compound & symmetry & method & remark & net magnetic moment μ [μB per atom] \\
\hline
EuScF6 & Fm-3m & DFT-r2SCAN & the magnetic order is undecided & 0.8 \\
PdTl5Pb2 & I4/m & DFT-PBEsol & - & 0.0 \\
CrVO4-type InPO$_{4}$ & Cmcm & DFT-PBE & - & 0.0 \\
AcCeF$_{6}$ & P2$_{1}$/m & r²SCAN+rVV10 & the magnetic order is undecided & 0.1 \\
Ba$_{5}$Sb$_{4}$ & Cmce & r²SCAN+rVV10 & - & 0.0 \\
PtUAs & Cc & DFT-r2SCAN & - & 0.9 \\
Be$_{3}$B$_{2}$O$_{6}$ & R3 & DFT-r2SCAN & - & 0.0 \\
Na$_{2}$BC$_{3}$N$_{3}$ & P$\bar{6}$2m & DFT-r2SCAN & - & 0.0 \\
InZnRbP$_{2}$ & C2/m & DFT-r2SCAN & - & 0.0 \\
Cu$_{2}$TiZr & P4mm & DFT-r2SCAN & - & 0.0 \\
HgPtF6 & C2/m & DFT-r2SCAN & - & 0.0 \\
ZrMnFeRh5 & P4/mmm & DFT-r2SCAN & - & 0.0 \\
Sn$_{2}$SrCl$_{6}$ & Amm2 & r²SCAN+rVV10 & - & 0.0 \\
Co$_{2}$OCl$_{2}$ & Fddd & r²SCAN+U & - & 0.0 \\
HfHO & P4/nmm & DFT-r2SCAN & - & 0.0 \\
ReW$_{2}$CsSe$_{3}$ & P2$_{1}$/m & DFT-PBE & - & 0.0 \\
CsYMnS3 & Cmcm & r²SCAN+rVV10 & - & 0.0 \\
AgCu$_{2}$Mg$_{3}$Pr$_{3}$ & P$\bar{6}$2m & DFT-PBE & 4f moments left out & 0.0 \\
NiBeI & P4/nmm & r²SCAN+rVV10 & - & 0.0 \\
NbTaAg$_{2}$S$_{4}$ & P$\bar{6}$m2 & DFT-r2SCAN & - & 0.0 \\
Ag$_{8}$CoO & P4/nmm & DFT-r2SCAN & - & 0.3 \\
Br$_{2}$N$_{2}$H$_{6}$ & R$\bar{3}$m & r²SCAN+D4 & - & 0.0 \\
NpRbCs$_{2}$O$_{5}$ & Cmcm & DFT-r2SCAN & - & 0.0 \\
IrY$_{3}$ & Pnma & DFT-r2SCAN & - & 0.0 \\
SnCrCs$_{2}$Cl$_{6}$ & Fm$\bar{3}$m & DFT-PBE & - & 0.4 \\
Cs$_{2}$RbAuN$_{6}$ & C2/m & r²SCAN+rVV10 & - & 0.0 \\
Be$_{4}$NbTa & F$\bar{4}$3m & DFT-r2SCAN & - & 0.0 \\
Ni$_{3}$Li$_{5}$O$_{8}$ & P2/c & DFT-r2SCAN & - & 0.0 \\
MgBe2N2 & P-3m1 & r²SCANh & - & 0.0 \\
LiBeSb & P63mc & DFT-PBE & - & 0.0 \\
VMo2C3 & P63/mmc & DFT-PBE & - & 0.0 \\
Tl$_{2}$Sr & P6$_{3}$/mmc & DFT-PBE & - & 0.0 \\